Calculated properties

SiHCl3 adsorbed on bare GaN(10-10), coverage 1.01 per nm², reacted: split into SiHCl2 (on Ga and N) and Cl (on Ga), 1 Si-Cl bond opened
functional: RPBE-D3//r2SCAN+rVV10
remark: not checked against measurements; other products may be lower
reactive adsorption energy from the gas (negative if exothermic): -2.78 eV

SiH₂I₂ adsorbed at the hydroxylated (111) facet of bixbyite-structured In₂O₃ bearing 3.4 bridging OH groups per nm², coverage 0.56 per nm², reacted: split into SiH2 (on O) and 2 × I (on In), 2 I-Si bonds opened
functional: RPBE-D3//r2SCAN+rVV10
remark: not checked against measurements; other products may be lower
reactive adsorption energy from the gas (negative if exothermic): -2.96 eV

adsorption of HCOOH on bare hexagonal La₂O₃(0001), coverage 0.83 per nm², reacted: split into CHO2 (on La) and H (on O), 1 O-H bond opened
functional: r2SCAN+rVV10
remark: other products may be lower
reactive adsorption energy from the gas (negative if exothermic): -1.95 eV

GaEt3 adsorbed on bare rutile SnO2(110), coverage 0.78 per nm², reacted: split into GaC4H10 (on O) and C2H5 (on O), 1 Ga-C bond opened
functional: r2SCAN+rVV10
remark: not checked against measurements; electrons probably enter the slab's conduction band, so it's sensitive to the cell and method; depends on the slab's thickness; other products may be lower
reactive adsorption energy from the gas (negative if exothermic): -3.57 eV